DFT results

| Crystal | System | Theory | Remark | Result |
|---|---|---|---|---|
| a-SiO2 slab with 4.1 surface OH per nm² | reaction C11H19O2* + H* → Hthd at a full inhibitor layer of 2,2,6,6-tetramethyl-3,5-heptanedione (enol) (bound by Hthd + OH* → C11H19O2* + H2O; 1.4 per nm²), 1.45 nm² cell | optB88-vdW//r²SCAN+rVV10 | r2SCAN+rVV10 missed its lab check on layers' densities and losses; one patch of a glass that a learned potential made; the reference surface relaxed to a lower form; the slab has a lower form | activation barrier 2.26 eV; reaction energy (to the adsorbed products) 2.09 eV; reaction energy (to the separated products) 3.61 eV; desorption energy of the gaseous product 1.52 eV |
| Si(111), with one H on each top Si atom | etch step (*Si)GeHCl2 + HF(g) + H2O(g) → *SiH + GeHCl2F(g) + H2O(g) (HF breaking the last Ge-Si back bond, with H2O as the proton's relay), 1.15 nm² cell | HSE06-D3(BJ)//r²SCAN+rVV10 with a ωB97M-V cluster correction | r2SCAN+rVV10 missed its lab check on barriers | activation barrier (from the adsorbed state) 2.34 eV; transition-state energy (relative to the separated reactants) 1.58 eV; reverse barrier (from the adsorbed products) 1.99 eV |
| hydroxyl-terminated α-Al2O3(0001), 15.3 bridging OH per nm² | reaction O-H* + B2H6 → O-B2H5* + H2 (first ligand exchange), 1.37 nm² cell | ωB97M-V//r²SCAN+rVV10 | r2SCAN+rVV10 missed its lab check on barriers; a lower path may exist; other bonds change too | activation barrier (from an intermediate) 2.31 eV; transition-state energy (relative to the separated reactants) 1.61 eV; reverse barrier (from the adsorbed products) 0.69 eV; overall barrier (largest rise from any state to a later one, desorption included) 2.31 eV |
| hydroxylated anatase TiO2(001), with 4.7 terminal OH per nm² | etch step *Ti + *OH + HF(g) + H2O(g) → *Ti-F + H2O(g) + H2O(g) (HF turning OH into H2O, with H2O as the proton's relay), 1.28 nm² cell | RPBE//r²SCAN+rVV10 | not checked against measurements | activation barrier (from the adsorbed state) 0.89 eV; transition-state energy (relative to the separated reactants) 0.05 eV |
| beta-Si3N4 (0001) surface bearing 6.0 NH2 and 6.0 NH per nm² | etch step (*N)2(*NH)Si(NH2) + HF(g) → (*N)(*NH)SiF(NH2) + *NH (HF breaking the Si-N back bond (to *N), with a neighbouring group of the surface as the proton's relay), 1.50 nm² cell | ωB97M-V//r²SCAN+rVV10 with a CCSD(T) cluster correction | r2SCAN+rVV10 missed its lab check on barriers | activation barrier (from the adsorbed state) 2.05 eV; transition-state energy (relative to the separated reactants) 1.47 eV |
| otherwise H-passivated 4H-SiC(000-1) | reaction SiH3* → SiH2* + H* (decomposition of an adsorbed fragment; the group's H moves to a surface C atom that is two bonds from its site) at two neighbouring top atoms (C-SiH3 and bare C), 0.98 nm² cell | r²SCAN+rVV10 | this method missed its lab check on barriers | activation barrier 0.70 eV; reverse barrier 1.17 eV |
| clean GaN(10-10) surface | reaction SiH2Cl2(g) → SiH2Cl* + Cl* (dissociative adsorption; SiH2Cl goes to the N atom and Cl to the Ga atom) at two bonded surface atoms (bare Ga and bare N), 1.32 nm² cell | r²SCAN+rVV10 | this method missed its lab check on barriers; a lower path may exist; no saddle was found | activation barrier (from the start of the path) 0.00 eV |
| hydrogen-passivated (2×1) reconstruction of the silicon (001) surface, outside the reaction site | reaction SiH3* → SiH* + H2(g) (elimination from an adsorbed fragment; the group's H leaves with one of its own H atoms) at the two atoms of one dimer (Ge-SiH3 and Ge-H), 2.36 nm² cell | RPBE//r²SCAN+rVV10 | not checked against measurements | activation barrier 2.12 eV |
| amorphous HfO2 with 6.7 OH per nm² | reaction C2H5S* + H* → EtSH at a full inhibitor layer of ethanethiol (bound by EtSH + OH* → C2H5S* + H2O; 3.3 per nm²), 1.19 nm² cell | HSE06-D3(BJ)//r²SCAN+rVV10 | r2SCAN+rVV10 missed its lab check on layers' densities and losses; one patch of a glass that a learned potential made; the reference surface relaxed to a lower form | activation barrier 0.90 eV; reaction energy (to the adsorbed products) 0.89 eV; reaction energy (to the separated products) 2.50 eV; desorption energy of the gaseous product 1.62 eV |
| hydroxylated monoclinic ZrO2(-111), with 4.5 bridging OH per nm² | reaction C4H9S* + H2 → BuSH + H* at a full inhibitor layer of butanethiol (bound by BuSH + OH* → C4H9S* + H2O; 3.0 per nm²), 1.33 nm² cell | ωB97M-V//r²SCAN+rVV10 | r2SCAN+rVV10 missed its lab check on layers' densities and losses; a higher saddle may lie on the way; the reference surface relaxed to a lower form; the surface rearranged as it relaxed | activation barrier (from the adsorbed state) 0.82 eV; transition-state energy (relative to the separated reactants) 0.70 eV |
| hydroxylated wurtzite ZnO(10-10), with 3.0 terminal OH, 3.0 bridging OH and 3.0 H2O per nm² | reaction O-H* + ZrCl4 → O-ZrCl3* + HCl (first ligand exchange), 1.34 nm² cell | r²SCAN+rVV10 | this method missed its lab check on barriers; other bonds change too; the saddle may be that of another motion | activation barrier (from the adsorbed state) 1.24 eV; transition-state energy (relative to the separated reactants) -1.03 eV; reverse barrier (from the adsorbed products) 0.08 eV |
| hydrogen-passivated (2×1) reconstruction of the germanium (001) surface, outside the reaction site | reaction SnH3* → SnH* + H2(g) (elimination from an adsorbed fragment; the group's H leaves with one of its own H atoms) at the two atoms of one dimer (Ge-SnH3 and Ge-H), 2.56 nm² cell | ωB97M-V//r²SCAN+rVV10 | not checked against measurements; a higher saddle may lie on the way; a lower path may exist; the surface rearranged as it relaxed | activation barrier 1.59 eV; reverse barrier (from the adsorbed products) 1.01 eV |
| bare Cu(111) | reaction PhPO3H2 → C6H6O3P* + H* (by O-H scission; PhPO3H2 = phenylphosphonic acid), 0.88 nm² cell | RPBE//r²SCAN+rVV10 | r2SCAN+rVV10 missed its lab check on barriers | activation barrier (from the adsorbed state) 0.77 eV; transition-state energy (relative to the separated reactants) 1.25 eV |
| Co(0001) (clean surface) | reaction Ru(tmm)(CO)3 → Ru(tmm)(CO)2* + CO* (Ru(tmm)(CO)3 = tricarbonyl(trimethylenemethane)ruthenium), 0.84 nm² cell | optB88-vdW//r²SCAN+rVV10 | r2SCAN+rVV10 missed its lab check on barriers; the adsorbed molecule has a nearly broken bond | activation barrier (from the adsorbed state) 0.32 eV |
| W(110), with half a layer of O in threefold hollows (2×1) | etch step HF(g) → F (on 1 W) + H (on 1 O) (HF splitting its H-F bond, starting over W and O), 1.13 nm² cell | rev-vdW-DF2//r²SCAN+rVV10 | not checked against measurements | activation barrier (from the adsorbed state) 0.05 eV; transition-state energy (relative to the separated reactants) -0.26 eV; reverse barrier 0.37 eV; overall barrier (largest rise from any state to a later one) 0.05 eV |
| TiN(111), with a full layer of O in the places of the next N, and H on one O in three, carrying the product of O-H* + RuO4 → O* and (RuO4·H)* | reaction RuO3(OH)* + H2 → RuHO2(OH)2*, 0.93 nm² cell | optB88-vdW//r²SCAN+rVV10 | not checked against measurements; a structure isn't fully relaxed; includes a rearrangement of the surface; the adsorbed molecule has a nearly broken bond; the reference surface relaxed to a lower form | activation barrier (from the adsorbed state) 1.16 eV |